First-principles data

When an extra S atom in amorphous WSi2 (in one cell, at the highest saddle of the easiest endless path, with nearby atoms Si 2.11, Si 2.12, Si 2.34, W 2.72 Å away, without zero-point energy) is calculated with RPBE on rescaled r2SCAN geometries (remark: not checked against measurements; for H in metallic glasses such barriers are mostly above the measured ones; a learned potential made the glass), the activation energy of permeation (per atom, from triplet S2 gas) is 2.69 eV.
When an excess chlorine atom in a-Ta50N32O18 (in one cell, at the highest saddle of the easiest endless path, with nearby atoms Ta 2.30, Ta 2.33, Ta 2.45, N 2.48, N 2.62, Ta 2.65, Ta 2.90 Å away, without zero-point energy) is calculated with PBEsol on rescaled r2SCAN geometries (remark: not checked against measurements; a cell of the glass isn't fully settled; the settled glass's own saddles weren't calculated, which makes the barrier unsure; an unconverged hop may be higher; for H in metallic glasses such barriers are mostly above the measured ones; a learned potential made the glass), the activation energy of permeation (per atom, from Cl2 gas) is 3.33 eV.
We ran RPBE on rescaled r2SCAN geometries on an extra Ar atom in amorphous Ti37Al27C36 (in one cell, at the highest saddle of the easiest endless path, with nearby atoms Ti 2.30, C 2.48, Al 2.56, Ti 2.63 Å away, without zero-point energy) (remark: not checked against measurements; a saddle's energy may be too low, if the glass itself settled; an unconverged hop may be higher; for H in metallic glasses such barriers are mostly above the measured ones; a learned potential made the glass) and found that its activation energy of permeation (per atom, from Ar gas) is 6.76 eV.
When an extra O atom in amorphous Hf41Si11N48 (mean over cells, without zero-point energy) is calculated with PBEsol on rescaled r2SCAN geometries (remark: not checked against measurements; an unconverged hop may be higher; the glass itself settled at a saddle, which makes this unsure; for H in metallic glasses such barriers are mostly above the measured ones; a learned potential made the glass), the activation energy of permeation (per atom, from triplet O2 gas) is -2.46 eV.
When an extra He atom in amorphous MoN (in one cell, at the highest saddle of the easiest endless path, with nearby atoms Mo 1.89, N 1.92, N 2.14, N 2.16, Mo 2.19, Mo 2.30, Mo 2.32 Å away, without zero-point energy) is calculated with PBEsol on rescaled r2SCAN geometries (remark: not checked against measurements; an unconverged hop may be higher; the chain of hops may not join up in DFT; for H in metallic glasses such barriers are mostly above the measured ones; a learned potential made the glass), the activation energy of permeation (per atom, from He gas) is 3.80 eV and the activation energy of diffusion is 3.12 eV.